{"formula": "BaSr3Nb4O12", "sg": "P4/mmm, #123", "xc": "DFT (r2SCAN)", "average Bader charge of Ba [e]": 1.55, "average Bader charge of Sr [e]": 1.64, "average Bader charge of Nb [e]": 2.48, "average Bader charge of O [e]": -1.36}
{"formula": "K2AgAsBr6", "sg": "R-3", "xc": "r2SCAN+rVV10", "average Bader charge of K [e]": 0.87, "average Bader charge of Ag [e]": 0.55, "average Bader charge of As [e]": 1.02, "average Bader charge of Br [e]": -0.55}